Simulation summary

compound  space group  system  theory  remark  result
Zr2MoIn  P4/mmm  -  r²SCAN, for its lowest face  -  surface energy 1.47 J/m²; work function 3.63 eV
monoclinic Zn2Si2SbAs3  C2, #5  gap: G0W0, wavelength: 589, thickness: 500  an independent-particle absorption spectrum with spin-orbit coupling (r²SCAN, with G0W0's shift)  -  calculated height of the onset of absorption above the band gap with spin-orbit coupling 0.23 eV; refractive index at 589 nm with spin-orbit coupling 3.93; birefringence at 589 nm with spin-orbit coupling 0.204
tetragonal Co9Si4B2  I-42m, #121  Ne at an interstitial site  DFT (r2SCAN)  with the framework broken  binding energy of one added Ne atom -4.66 eV
(0 0 1) monoclinic Ti8Si surface  C2/m, #12  -  DFT-PBEsol  -  surface energy 2.09 J/m²